Calculated properties

FeVO4 [Cc] / r2SCANh / ΔHf -2.17 eV atom⁻¹ [experiment: FeVO4 (P-1): formation enthalpy = -277.72 kcal/mol (298 K)]